Task: estimate the HSE06+rVV10 on r2SCAN+rVV10 geometries result for one Cu atom on free-standing monolayer graphene with a single C vacancy at 2% biaxial stretching (remark: the same calculation in r2SCAN+rVV10 missed its lab check).
Answer: binding energy at the most stable site, relative to the free atom (positive = bound) 4.20 eV, transition-state energy relative to the isolated atom, for passage through the sheet -2.92 eV, relative energy of the deepest site (zero: adatom on pristine sheet) -3.89 eV and energy change from an adatom on the pristine sheet to the transition state for crossing the sheet -2.62 eV